First-principles data

beta-PdZn (space group P4/mmm, tetragonal), spin-orbit: if heavy by r2SCAN -> phonon-limited resistivity at 300 K along the best direction 2.66 μΩ cm, ratio of the highest to the lowest resistivity by direction 1.87, phonon-limited resistivity at 77 K by Ziman's formula in r2SCAN, with any correction for spin-orbit coupling 0.71 μΩ cm, rise of the phonon-limited resistivity with temperature at 300 K in r2SCAN, with any correction for spin-orbit coupling 0.352 % per K, Drude lifetime of the electrons at 300 K in r2SCAN, with any correction for spin-orbit coupling 23.0 fs, plasma energy in r2SCAN, with any correction for spin-orbit coupling 7.43 eV
YRh3Ga2 (space group Imma) by r2SCAN -> phonon-limited resistivity at 300 K along the best direction 9.03 μΩ cm, ratio of the highest to the lowest resistivity by direction 7.73, phonon-limited resistivity at 77 K by Ziman's formula in r2SCAN 4.02 μΩ cm, rise of the phonon-limited resistivity with temperature at 300 K in r2SCAN 0.352 % per K, Drude lifetime of the electrons at 300 K in r2SCAN 10.5 fs, plasma energy in r2SCAN 4.68 eV
Mg2Ni3Ge (space group R-3m) by PBEsol -> phonon-limited resistivity at 300 K along the best direction 5.82 μΩ cm, ratio of the highest to the lowest resistivity by direction 3.77, phonon-limited resistivity at 77 K by Ziman's formula 1.46 μΩ cm, rise of the phonon-limited resistivity with temperature at 300 K 0.374 % per K, Drude lifetime of the electrons at 300 K 29.1 fs, plasma energy in PBEsol 3.84 eV
Na₂O₂Y (space group P-3m1, trigonal), spin-orbit: if heavy by r2SCAN -> phonon-limited resistivity at 300 K along the best direction 4.36 μΩ cm, ratio of the highest to the lowest resistivity by direction 574.69, phonon-limited resistivity at 77 K by Ziman's formula in r2SCAN, with any correction for spin-orbit coupling 0.75 μΩ cm, rise of the phonon-limited resistivity with temperature at 300 K in r2SCAN, with any correction for spin-orbit coupling 0.392 % per K, Drude lifetime of the electrons at 300 K in r2SCAN, with any correction for spin-orbit coupling 77.6 fs, plasma energy in r2SCAN, with any correction for spin-orbit coupling 3.11 eV
Be₄NiZn (space group F-43m, cubic) by PBEsol -> phonon-limited resistivity at 300 K along the best direction 10.73 μΩ cm, ratio of the highest to the lowest resistivity by direction 1.00, phonon-limited resistivity at 77 K by Ziman's formula 0.77 μΩ cm, rise of the phonon-limited resistivity with temperature at 300 K 0.467 % per K, Drude lifetime of the electrons at 300 K 29.4 fs, plasma energy in PBEsol 3.94 eV